With G0W0 with spin-orbit coupling, we obtain for HgGaSi5As3 (P1) a calculated band gap of 1.42 eV.
Calculations on chalcopyrite zinc silicon arsenide (I-42d) with G0W0 with spin-orbit coupling yield a calculated band gap of 1.85 eV. In the lab, it shows a band gap of 1.7 eV (chalcopyrite, 300 K, direct).